Within r2SCAN shifted to the HSE06 gap, InAlO3 (Pnma) is found to have a direct optical absorption onset E_onset at 1 μm⁻¹ of 4.31 eV, a calculated absorption onset relative to the band gap of 0.17 eV, a direct optical absorption onset E_onset at 10 μm⁻¹ of 4.98 eV, a 589 nm absorption coefficient due to k-conserving transitions of 0.00 per μm and an ideal solar conversion efficiency of a 0.5 micron thick PV cell without phonon-assisted absorption of 0.0 %.

SrZr(BO3)2 (R-3) was studied in r2SCAN shifted to the HSE06 gap, where its direct optical absorption onset E_onset at 1 μm⁻¹ equals 6.51 eV, its calculated absorption onset relative to the band gap equals 0.02 eV, its direct optical absorption onset E_onset at 10 μm⁻¹ equals 6.79 eV, its 589 nm absorption coefficient due to k-conserving transitions equals 0.00 per μm and its ideal solar conversion efficiency of a 0.5 micron thick PV cell without phonon-assisted absorption equals 0.0 %.

Within r2SCAN shifted to the HSE06 gap, In2NpSbO8 (Cmmm) is found to have a direct optical absorption onset E_onset at 1 μm⁻¹ of 3.28 eV, a calculated absorption onset relative to the band gap of 0.13 eV, a direct optical absorption onset E_onset at 10 μm⁻¹ of 4.83 eV, a 589 nm absorption coefficient due to k-conserving transitions of 0.00 per μm and an ideal solar conversion efficiency of a 0.5 micron thick PV cell without phonon-assisted absorption of 1.6 %.

ordered K1.5Na0.5MoO4 (P-3m1) was studied in r2SCAN shifted to the HSE06 gap, where its direct optical absorption onset E_onset at 1 μm⁻¹ equals 6.12 eV, its calculated absorption onset relative to the band gap equals 0.05 eV, its direct optical absorption onset E_onset at 10 μm⁻¹ equals 6.20 eV, its 589 nm absorption coefficient due to k-conserving transitions equals 0.00 per μm and its ideal solar conversion efficiency of a 0.5 micron thick PV cell without phonon-assisted absorption equals 0.0 %.

Within r2SCAN+U shifted to the HSE06 gap, nickel sulfate (NiSO4) (Pmn21) is found to have a direct optical absorption onset E_onset at 1 μm⁻¹ of 5.38 eV, a calculated absorption onset relative to the band gap of 0.10 eV, a direct optical absorption onset E_onset at 10 μm⁻¹ of 5.55 eV, a 589 nm absorption coefficient due to k-conserving transitions of 0.00 per μm and an ideal solar conversion efficiency of a 0.5 micron thick PV cell without phonon-assisted absorption of 0.0 %.

ZnAs2O4 (P21/c) was studied in r2SCAN+rVV10 shifted to the HSE06 gap, where its direct optical absorption onset E_onset at 1 μm⁻¹ equals 5.02 eV, its calculated absorption onset relative to the band gap equals 0.17 eV, its direct optical absorption onset E_onset at 10 μm⁻¹ equals 5.26 eV, its 589 nm absorption coefficient due to k-conserving transitions equals 0.00 per μm and its ideal solar conversion efficiency of a 0.5 micron thick PV cell without phonon-assisted absorption equals 0.0 %.

C18H14O2 (P-1) was studied in r2SCAN+rVV10 shifted to the HSE06 gap, where its direct optical absorption onset E_onset at 1 μm⁻¹ equals 2.87 eV, its calculated absorption onset relative to the band gap equals 0.09 eV, its direct optical absorption onset E_onset at 10 μm⁻¹ equals 3.47 eV, its 589 nm absorption coefficient due to k-conserving transitions equals 0.00 per μm and its ideal solar conversion efficiency of a 0.5 micron thick PV cell without phonon-assisted absorption equals 5.9 %.

RbVBr3 (P63cm) was studied in r2SCAN+U+rVV10 shifted to the HSE06 gap, where its direct optical absorption onset E_onset at 1 μm⁻¹ equals 4.22 eV, its calculated absorption onset relative to the band gap equals 0.12 eV, its direct optical absorption onset E_onset at 10 μm⁻¹ equals 5.15 eV, its 589 nm absorption coefficient due to k-conserving transitions equals 0.00 per μm and its ideal solar conversion efficiency of a 0.5 micron thick PV cell without phonon-assisted absorption equals 0.0 %.

Within r2SCAN+U+rVV10 shifted to the HSE06 gap, NaTlMnBr4 (P21/m) is found to have a direct optical absorption onset E_onset at 1 μm⁻¹ of 4.57 eV, a calculated absorption onset relative to the band gap of 0.07 eV, a direct optical absorption onset E_onset at 10 μm⁻¹ of 4.75 eV, a 589 nm absorption coefficient due to k-conserving transitions of 0.00 per μm and an ideal solar conversion efficiency of a 0.5 micron thick PV cell without phonon-assisted absorption of 0.0 %.

Within r2SCAN+rVV10 shifted to the HSE06 gap, Cs2NaTlI4 (P2/m) is found to have a direct optical absorption onset E_onset at 1 μm⁻¹ of 4.27 eV, a calculated absorption onset relative to the band gap of 0.25 eV, a direct optical absorption onset E_onset at 10 μm⁻¹ of 4.79 eV, a 589 nm absorption coefficient due to k-conserving transitions of 0.00 per μm and an ideal solar conversion efficiency of a 0.5 micron thick PV cell without phonon-assisted absorption of 0.0 %.

Within r2SCAN shifted to the HSE06 gap, BaYbSi4N7 (P63mc) is found to have a direct optical absorption onset E_onset at 1 μm⁻¹ of 3.65 eV, a calculated absorption onset relative to the band gap of 0.06 eV, a direct optical absorption onset E_onset at 10 μm⁻¹ of 4.15 eV, a 589 nm absorption coefficient due to k-conserving transitions of 0.00 per μm and an ideal solar conversion efficiency of a 0.5 micron thick PV cell without phonon-assisted absorption of 0.8 %.

Ba5Ta2O9Cl2 (P63/mmc) was studied in r2SCAN shifted to the HSE06 gap, where its direct optical absorption onset E_onset at 1 μm⁻¹ equals 5.71 eV, its calculated absorption onset relative to the band gap equals 0.72 eV, its direct optical absorption onset E_onset at 10 μm⁻¹ equals 6.13 eV, its 589 nm absorption coefficient due to k-conserving transitions equals 0.00 per μm and its ideal solar conversion efficiency of a 0.5 micron thick PV cell without phonon-assisted absorption equals 0.0 %.